DFT results

Q: What does r²SCAN give for Al₂SrC₂ in #62?
A: The bulk modulus is 123 GPa.

Task: estimate the r²SCAN result for SnHf₄Rb₄O₁₂ in #164.
Answer: density 7.47 g/cm³ and energy above competing phases 16 meV/atom

Q: What does r²SCAN give for HfNi10ZnAl8 in I4/m?
A: The bulk modulus is 173 GPa.

Q: What does r2SCAN+rVV10 give for the (010) facet of AlInPd₄ in #31?
A: The work function is 4.38 eV.

Task: estimate the r2SCAN+rVV10 result for InDy₂TlSe₄ in #166.
Answer: shear modulus 27 GPa and Young's modulus 67 GPa

Q: What does r²SCAN give for the (411) surface of Th4ZrAgIn2 in I4/mcm?
A: The surface energy is 1.21 J/m2.

Task: estimate the r²SCAN result for the (101̄3) facet of Mo₃ScN₆ in #182.
Answer: surface energy 0.96 J/m2

Task: estimate the r²SCAN result for Nb₃LaO₆ in #189.
Answer: density 6.26 g/cm³, energy above competing phases -50 meV/atom and cohesive energy 7.02 eV/atom

Q: What does r2SCANh give for Ta₃LuO₉ in #11?
A: The energy of formation is -3.30 eV/atom.

Q: What does r2SCAN+U give for Nb₇Cu₃O₁₉ in #4?
A: The net moment is 0.00 μB/atom.

Task: estimate the G0W0 with spin-orbit coupling result for Mg₄TeSe₃ in #129.
Answer: computed band gap 2.45 eV

Q: What does r²SCAN give for Ca2TiSnO6 in P21/c?
A: The density is 4.84 g/cm³, the energy above competing phases is 9 meV/atom and the cohesive energy is 5.88 eV/atom.

Task: estimate the r2SCAN+rVV10 result for NbBO₄ in #141.
Answer: density 5.26 g/cm³, energy above competing phases -73 meV/atom and cohesive energy 6.94 eV/atom
In experiments on it, the density is 5.27 g/cm³ (zircon type, X-ray density).

Task: estimate the r2SCAN+rVV10 result for the (010) surface of Ba2BiInS5 in Cmc21.
Answer: ionization energy 5.78 eV

Q: What does r2SCAN+rVV10 give for the (101) facet of AlBeZnHgCuTe₅ in #5?
A: The surface energy is 0.46 J/m2.

Task: estimate the G0W0@r2SCAN result for 15R-SiC.
Answer: computed excess of the least direct gap over the band gap by G0W0, before the exciton 1.42 eV

Q: What does r²SCAN give for Ga₂Mg₉O₁₂ in #12 (NSP calculation)?
A: The volume is 9.5 Å³/atom.

Q: What does r²SCAN give for InCuO₃ in #194?
A: The energy of formation is -1.17 eV/atom.

Task: estimate the r²SCAN result for ZnRuNi₆ in #141.
Answer: net moment 0.63 μB/atom

Q: What does r2SCAN+rVV10 give for TaCsS₂ in #194?
A: The shear modulus is 50 GPa and the Young's modulus is 125 GPa.

Q: What does r2SCANh give for TcTi₁₅Pb₈O₃₉N in #8?
A: The energy of formation is -2.70 eV/atom.

Task: estimate the r2SCAN+rVV10 result for Pd(SeO3)2 in P21/c.
Answer: shear modulus 25 GPa and Young's modulus 62 GPa

Task: estimate the r²SCAN result for SrLaNiO4 in Cmcm.
Answer: largest atomic moment 0.82 μB, magnetisation 0.00 T and lead of parallel spins over the best other order -14 meV per magnetic atom

Task: estimate the HSE result for Pb2AlPaO6 in R3.
Answer: computed band gap 3.36 eV